Computed values

Calculations on Pd2LuSb (space group Fm-3m, cubic) with DFT (PBEsol) yield a density of states within about 0.2 eV of the Fermi level of 0.283 states/eV per atom and a mean Fermi velocity of 5.579 10⁵ m/s.

With DFT (PBEsol), we obtain for V<sub>2</sub>Mo (space group Fd-3m, #227) (on the lattice of TaV2) a density of states within about 0.2 eV of the Fermi level of 0.637 states/eV per atom, a Drude plasma energy (mean over directions) of 4.207 eV and a resistivity times mean free path, ρλ (mean over directions) of 12.37 10⁻¹⁶ Ω m².